rev-vdW-DF2 gives *CHCCHCHCHCHO → *CHCCHCCHCHO + *H over Ru(0001) a length of the breaking C-H bond in the transition state of 1.59 Å, an abs(ν_imag) at the TS, rigid slab of 835 1/cm, a q_Bader(ads) at the TS of -1.29 e and an E_ZPE(TS) − E_ZPE(IS) of -0.13 eV.

DFT-HSE06 gives a divacancy (V2) in cubic diamond (carbon) (charge 0, spin 1, about C2 symmetry, nucleus: C with 4 C at 1.54 to 1.57 Å, 3.86 Å from the atom with the most spin, mean of 2 alike) (remark: the ground state is unsure; may be spin-contaminated) an isotropic ¹³C hyperfine coupling constant of 12.6 MHz, an anisotropic ¹³C HFC A_aniso (A∥ = A_iso + 2A_aniso) of 1.97 MHz, a net spin within the atom's Voronoi cell of 0.029 electrons, a s-orbital spin population in the atom's PAW sphere of 0.004 electrons and a p-orbital spin population in the atom's PAW sphere of 0.018 electrons.

DFT-PBEsol gives Nb at the Mo Σ3 (111) symmetric tilt GB with [1-10] tilt axis (bcc) (solute concentration at the boundary of 1 atom/0.69 nm²) (remark: the same calculation in r2SCAN missed its lab check) an E_seg at the most favorable segregation site, relative to a substitutional site in bulk Mo (negative if bound) of -0.06 eV.

r²SCAN on r²SCAN+rVV10 geometries predicts that a C atom (bonded to 3 C and La; one of 3 alike) of intact adsorbed La(iPrCp)3 on α-cristobalite SiO2(101) with 4.9 single silanols per nm² (coverage 0.61 per nm²) (remark: less sure, as electrons probably drifted into a level that the hole pulls down) has a C Bader charge (core-hole state, incl. hole charge) of -1.25 e and a Bader electrons gained by the adsorbate upon core-hole creation (overestimates the charge transfer) of 0.06.

optB88-vdW//rev-vdW-DF2 predicts that SiH4 on the silicon-terminated PtSi(011) surface, Miller index referred to axes b < a < c (remark: the same calculation in rev-vdW-DF2 missed its lab check on binding energies) has a G_ads (harmonic), 10 Pa, 200 °C of 0.65 eV, a G_ads (harmonic), 10 Pa, 300 °C of 0.83 eV and a G_ads (harmonic), 10 Pa, 400 °C of 1.01 eV.

r²SCAN+rVV10 predicts that the C interstitial in alpha-arsenic telluride has a minimum C–As interatomic distance in charge state +4 of 1.96 Å, a minimum C–As interatomic distance in charge state +2 of 1.93 Å, a minimum C–As interatomic distance in charge state +1 of 1.89 Å and a minimum C–As interatomic distance in charge state 0 of 2.06 Å.

DFT-HSE06 predicts that Sb on Si's site in β-Si3N4 (P63/m) (charge 0, spin 1/2, about Cs symmetry, nucleus: Sb with 4 N at 1.99 to 2.03 Å, part of the defect and with the most spin) (remark: this charge is never the stable one) has an e²qQ/h for ¹²¹Sb of -116 MHz, an EFG asymmetry parameter η of 0.87, a net spin within the atom's Voronoi cell of 0.323 electrons, a s-orbital spin population in the atom's PAW sphere of 0.212 electrons, a p-orbital spin population in the atom's PAW sphere of 0.049 electrons and a d contribution to the site's PAW-sphere spin magnetisation of 0.025 electrons.

PBEsol on r²SCAN geometries predicts that the APB on (110) in gallium antimonide (#216) (p-type, carrier concentration 2×10²⁰ cm⁻³) (remark: not checked against measurements) has a planar fault energy of 165 mJ/m².

PBEsol on HSE06 geometries predicts that a vacancy of La in hexagonal La2O3 (P-3m1) (charge -2, spin 1/2, about Cs symmetry, nucleus: La with 7 O at 2.30 to 2.96 Å, 2.86 Å from the atom with the most spin, mean of 2 alike) (remark: this charge is never the stable one; the state is in doubt; the isotropic part lacks core polarization) has a ¹³⁹La Fermi contact hyperfine coupling of -19.2 MHz and an anisotropic HF constant b of ¹³⁹La (defined by A∥ = a + 2b) of -1.29 MHz.

DFT-r2SCAN gives the (210)-oriented twin boundary within monoclinic ZrO2 a closest O-O contact distance of 2.44 Å, a closest O-Zr distance of 1.95 Å and a closest Zr-Zr contact distance of 2.94 Å.

DFT-r2SCAN predicts that an In atom (bonded to 4 O at 2.03 to 2.08 Å) in low-density a-InGaZnO4 model with ρ = 4.75 g·cm⁻³ (no defects, quench #6) (remark: such values missed their lab check, which had only other elements; a learned potential made the glass; the sign means little, as η is near 1) has a QCC C_Q for In-115 of -100 MHz and an EFG asymmetry parameter η of 0.94.

rev-vdW-DF2//r²SCAN+rVV10 predicts that the reaction Ru(EtCp)2 → Ru(EtCp)* + EtCp* (Ru(EtCp)2 = bis(ethylcyclopentadienyl)ruthenium) at a full inhibitor layer of butylphosphonic acid (bound by BuPO3H2 → PC4H10O3* + ½ H2; 5.4 per nm²) on clean W(110) surface (1.48 nm² surface unit cell) (remark: not checked against measurements; a surface atom is drawn up, over an unknown barrier; from a constrained structure, not a true saddle; its electronic state is in doubt) has an apparent barrier (transition state vs. separated reactants) of 9.13 eV, an energy barrier with respect to the adsorbed state of 9.63 eV and a transition-state energy difference between the inhibited and uninhibited surfaces (inhibited − uninhibited, each at its best site) of 12.02 eV.